DFT results

crystal  space group  case  functional  remark  result
CaYC₄  Cmmm, #65  +1% uniaxial strain along [001]  PET-MAD-S 1.6 (machine-learned potential)  -  atomic volume 15 Å³/atom
ordered Zn₀.₅Cd₀.₂₅Hg₀.₂₅S₀.₇₅Se₀.₂₅  Pm, #6  -2.4% biaxial strain in the (001) plane  Stillinger-Weber (force field)  without LO-TO splitting  ω_max(Γ) 451 cm⁻¹
SrLaPt2Zn2  P-3m1  -  r2SCAN meta-GGA  -  calculated Eg 0.0 eV
SiSn  Amm2  -  PET-OMat-S (machine-learned potential)  -  atomic volume 28 Å³/atom
2H-TaSe₂  P6₃/mmc, #194  +3.38% shear strain between [1-100] and [0001]  HSE06+D3(BJ)  -  lowest Γ-point phonon frequency excluding acoustic modes (imaginary reported as negative) 20.48 cm⁻¹
LaAsO₄  I4₁/amd, #141  -  MGGAC  -  calculated smallest direct gap 5.401 eV
Cu₂HgSiSTe₂Se  Cm, #8  -  r2SCAN meta-GGA  -  density 6.125 g/cm^3; mean NN distance 2.372 angstrom; cell length a 8.411 angstrom; lattice constant b 8.414 angstrom; cell length c 6.946 angstrom; ∠(a, c) of the conventional cell 127.2 degrees
Sc₂TiGaC  P4/mmm, #123  -  PBEsol+DMFT  -  largest long-lived d-shell local moment in the paramagnetic state 0.195 μ_B; largest instantaneous d-shell magnetic moment 1.587 μ_B; mass enhancement factor 1.141
Nb₃W₂V  P4/mmm, #123  -  DFT (PBEsol)  -  atomic volume 16 Å³/atom
ordered Mg₀.₅Cd₀.₅SnO₃  R3, #146  -  DFT (PBEsol)  -  θD from the mean sound velocity 500.4 K
CaMgBiI  R-3m  -  DFT-LDA  -  atomic volume 32 Å³/atom
Zr₂CSi  Pmc2₁, #26  -  PET-MAD-S 1.6 (machine-learned potential)  -  VRH shear modulus G 114.0 GPa; modulus of elasticity (Hill average) 280.2 GPa; VRH Poisson's ratio 0.229; aggregate compressional wave velocity VP 7.182 km/s; transverse acoustic velocity vT in polycrystalline form 4.258 km/s; θD from the mean sound velocity 573.2 K